First-principles data

Calculations on UK2GeO6 (P4_2/m, no. 84) with r2SCAN+rVV10 (remark: without LO-TO splitting) yield a highest Γ-point phonon frequency of 845 1/cm.
With r2SCAN, we obtain for GaBr2O6Cl (P2_1, no. 4) (remark: without LO-TO splitting) a highest Γ-point phonon frequency of 848 1/cm.